- SiN:H (amorphous, H content 20 at.%, model Si₄₄N₆₂H₂₆), one Ne atom, at one cell's bottleneck, in a ring of 6 Si and 6 N atoms, centred 1.66 Å from the nearest atom of the undisturbed glass, closest contact Ne to H 1.96 Å: r2SCAN+rVV10 (remark: the glass is a bond-switching model) hop length 5.4 angstrom, maximum net host-atom displacement Δr_max for the jump 0.2 angstrom, single-jump E_a from the less stable side (coarser settings) 1.62 eV, saddle-point energy of that single hop relative to its lower-energy endpoint (lower-precision settings) 1.74 eV
- borophosphosilicate glass (BPSG) with 3 B and 2 P atoms per 14 Si atoms (Si₂₈B₆P₄O₇₅ cell), one CO molecule, at one cell's bottleneck, in a ring of 7 Si, 2 B and 9 O atoms, centred 2.34 Å from the nearest atom of the undisturbed glass, closest contact C to O 2.61 Å: r2SCAN+rVV10 (remark: the glass is a bond-switching model) hop length 5.9 angstrom, maximum net host-atom displacement Δr_max for the jump 0.3 angstrom, single-jump E_a from the less stable side (coarser settings) 0.41 eV, saddle-point energy of that single hop relative to its lower-energy endpoint (lower-precision settings) 0.69 eV
- fluorinated silica glass (SiOF) at 7 at.% F (simulated as Si₃₆F₈O₆₈), one H2 molecule, at one cell's bottleneck, in a ring of 12 Si and 12 O atoms, centred 2.5 Å from the nearest atom of the undisturbed glass, closest contact H to O 2.39 Å: r2SCAN+rVV10 (remark: the glass is a bond-switching model) hop length 4.7 angstrom, maximum net host-atom displacement Δr_max for the jump 0.1 angstrom, single-jump E_a from the less stable side (coarser settings) 0.08 eV, saddle-point energy of that single hop relative to its lower-energy endpoint (lower-precision settings) 0.15 eV
- borosilicate glass with a 4:15 molar ratio of boron to silicon (model composition Si₃₀B₈O₇₂), one Ar atom, at one cell's bottleneck, in a ring of 6 Si, 2 B and 8 O atoms, centred 2.02 Å from the nearest atom of the undisturbed glass, closest contact Ar to O 2.57 Å: r2SCAN+rVV10 (remark: the glass is a bond-switching model) hop length 6.1 angstrom, maximum net host-atom displacement Δr_max for the jump 0.5 angstrom, single-jump E_a from the less stable side (coarser settings) 0.45 eV, saddle-point energy of that single hop relative to its lower-energy endpoint (lower-precision settings) 1.51 eV
- amorphous SiO₂ (low density), one HCl molecule, at one cell's bottleneck, in a ring of 8 Si and 8 O atoms, centred 2.35 Å from the nearest atom of the undisturbed glass, closest contact H to O 1.83 Å: r2SCAN+rVV10 (remark: the glass is a bond-switching model; the top is approximate, as no saddle converged) hop length 4.8 angstrom, maximum net host-atom displacement Δr_max for the jump 0.8 angstrom, single-jump E_a from the less stable side (coarser settings) 0.61 eV, saddle-point energy of that single hop relative to its lower-energy endpoint (lower-precision settings) 1.03 eV
- vitreous Ta₂O₅, one Ar atom, at one cell's bottleneck, centred 1.24 Å from the nearest atom of the undisturbed glass, closest contact Ar to O 2.64 Å: r2SCAN+rVV10 (remark: a learned potential made the glass; bonds of the glass change; one of the path's saddles is unconfirmed, so the barrier may be too low) hop length 0.8 angstrom, maximum net host-atom displacement Δr_max for the jump 1.6 angstrom, single-jump E_a from the less stable side (coarser settings) 0.77 eV, saddle-point energy of that single hop relative to its lower-energy endpoint (lower-precision settings) 1.36 eV
- hydrogenated amorphous silicon, with 10% H (modelled as H12Si108), one CO molecule, at one cell's bottleneck, in a ring of 16 Si atoms, centred 1.37 Å from the nearest atom of the undisturbed glass, closest contact C to H 1.89 Å: r2SCAN+rVV10 (remark: a learned potential made the glass; for the intact gas, which may also react with the glass) hop length 5.7 angstrom, maximum net host-atom displacement Δr_max for the jump 0.3 angstrom, single-jump E_a from the less stable side (coarser settings) 1.29 eV, saddle-point energy of that single hop relative to its lower-energy endpoint (lower-precision settings) 1.41 eV
- vitreous Si₄O₅N₂, one triplet O2 molecule, at one cell's bottleneck, in a ring of 7 Si, 3 N and 4 O atoms, centred 2.1 Å from the nearest atom of the undisturbed glass, closest contact O to O 2.40 Å: r2SCAN+rVV10 (remark: a learned potential made the glass; the search can miss sites where the gas takes an electron or reacts) hop length 7.3 angstrom, maximum net host-atom displacement Δr_max for the jump 0.1 angstrom, single-jump E_a from the less stable side (coarser settings) 1.47 eV, saddle-point energy of that single hop relative to its lower-energy endpoint (lower-precision settings) 1.86 eV
- vitreous AlN, one H2 molecule, at one cell's bottleneck, in a ring of 4 Al and 4 N atoms, centred 1.72 Å from the nearest atom of the undisturbed glass, closest contact H to N 1.65 Å: r2SCAN+rVV10 (remark: a learned potential made the glass; for the intact gas, which may also react with the glass) hop length 5.3 angstrom, maximum net host-atom displacement Δr_max for the jump 0.1 angstrom, single-jump E_a from the less stable side (coarser settings) 1.68 eV, saddle-point energy of that single hop relative to its lower-energy endpoint (lower-precision settings) 2.18 eV
- amorphous carbon-doped silicon oxide (SiCOH) with a methyl/Si molar ratio of one third (represented by Si₃₀C₁₀O₅₅H₃₀), one CO molecule, at one cell's bottleneck, in a ring of 12 Si and 12 O atoms, centred 1.68 Å from the nearest atom of the undisturbed glass, closest contact O to H 2.33 Å: r2SCAN+rVV10 (remark: the glass is a bond-switching model) hop length 5.2 angstrom, maximum net host-atom displacement Δr_max for the jump 1.0 angstrom, single-jump E_a from the less stable side (coarser settings) 0.29 eV, saddle-point energy of that single hop relative to its lower-energy endpoint (lower-precision settings) 0.38 eV
- amorphous HfO2, one He atom, at one cell's bottleneck, in a ring of 4 Hf and 4 O atoms, centred 1.2 Å from the nearest atom of the undisturbed glass, closest contact He to Hf 2.06 Å: r2SCAN+rVV10 (remark: a learned potential made the glass; bonds of the glass change) hop length 4.1 angstrom, maximum net host-atom displacement Δr_max for the jump 0.2 angstrom, single-jump E_a from the less stable side (coarser settings) 0.74 eV, saddle-point energy of that single hop relative to its lower-energy endpoint (lower-precision settings) 1.05 eV
- PSG with a cation fraction P/(P + Si) of 1/9 (model Si₃₂P₄O₇₄), one Ar atom, at one cell's bottleneck, in a ring of 9 Si, 1 P and 10 O atoms, centred 2.23 Å from the nearest atom of the undisturbed glass, closest contact Ar to O 2.70 Å: r2SCAN+rVV10 (remark: the glass is a bond-switching model) hop length 6.4 angstrom, maximum net host-atom displacement Δr_max for the jump 0.2 angstrom, single-jump E_a from the less stable side (coarser settings) 0.96 eV, saddle-point energy of that single hop relative to its lower-energy endpoint (lower-precision settings) 1.15 eV
- amorphous Al2SiO5, one He atom, at one cell's bottleneck, in a ring of 3 Al, 3 Si and 6 O atoms, centred 1.84 Å from the nearest atom of the undisturbed glass, closest contact He to O 2.15 Å: r2SCAN+rVV10 (remark: a learned potential made the glass) hop length 6.0 angstrom, maximum net host-atom displacement Δr_max for the jump 0.1 angstrom, single-jump E_a from the less stable side (coarser settings) 0.71 eV, saddle-point energy of that single hop relative to its lower-energy endpoint (lower-precision settings) 0.89 eV
- H-containing amorphous SiOCN (11 at.% H, simulated as Si₄₀O₄₀N₁₈C₁₀H₁₄), one H2O molecule, at one cell's bottleneck, in a ring of 8 Si, 1 C, 2 N and 5 O atoms, centred 2.09 Å from the nearest atom of the undisturbed glass, closest contact H to O 1.72 Å: r2SCAN+rVV10 (remark: the glass is a bond-switching model; for the intact gas, which may also react with the glass) hop length 4.0 angstrom, maximum net host-atom displacement Δr_max for the jump 0.1 angstrom, single-jump E_a from the less stable side (coarser settings) 0.27 eV, saddle-point energy of that single hop relative to its lower-energy endpoint (lower-precision settings) 0.51 eV
- amorphous Zr2Al2O7, one He atom, at one cell's bottleneck, in a ring of 2 Al, 2 Zr and 4 O atoms, centred 1.59 Å from the nearest atom of the undisturbed glass, closest contact He to Al 1.74 Å: r2SCAN+rVV10 (remark: a learned potential made the glass; bonds of the glass change) hop length 2.8 angstrom, maximum net host-atom displacement Δr_max for the jump 0.4 angstrom, single-jump E_a from the less stable side (coarser settings) 0.48 eV, saddle-point energy of that single hop relative to its lower-energy endpoint (lower-precision settings) 1.29 eV
- porous OSG (SiCOH) with CH3/Si = 2/3 (Si₂₇C₁₈O₄₅H₅₄ cell), one HCl molecule, at one cell's bottleneck, centred 3.06 Å from the nearest atom of the undisturbed glass, closest contact H to H 2.10 Å: r2SCAN+rVV10 (remark: the glass is a bond-switching model; a lower path may be missing; the top is approximate, as no saddle converged) hop length 4.3 angstrom, maximum net host-atom displacement Δr_max for the jump 0.9 angstrom, single-jump E_a from the less stable side (coarser settings) 0.16 eV, saddle-point energy of that single hop relative to its lower-energy endpoint (lower-precision settings) 0.18 eV